Computed values

revPBE gives RuHfSr2O6 [I4/m] (-1.2% uniaxial strain along [110]) a total magnetic moment per atom of 0.2 μ_B/atom.
DFT (PBEsol) gives the barium titanium ruthenium oxide Ba$_{2}$TiRuO$_{6}$ [P4/mmm, No. 123] (remark: doubtful) a total magnetic moment per atom of 0.1 μ_B/atom.
DFT (PBE) predicts that the zirconium vanadium cobalt silicide ZrVCoSi$_{2}$ [I-4m2, No. 119] has a total magnetic moment per atom of 0.4 μ_B/atom.
PBE+U predicts that the calcium vanadium ruthenium oxide Ca$_{4}$V$_{3}$RuO$_{12}$ [I4/mmm, No. 139] has a total magnetic moment per atom of 0.1 μ_B/atom.
DFT-LDA predicts that RuBiFe2O6 [R3] has a total magnetic moment per atom of 0.1 μ_B/atom.
r2SCAN+rVV10 gives FeS [P-62c] a total magnetic moment per atom of 1.0 μ_B/atom.
r2SCAN+rVV10 gives CsCl-type GdAg a total magnetic moment per atom of 3.8 μ_B/atom.
DFT (PBEsol) predicts that Ce$_{2}$NAs [P3m1, No. 156] has a total magnetic moment per atom of 0.5 μ_B/atom.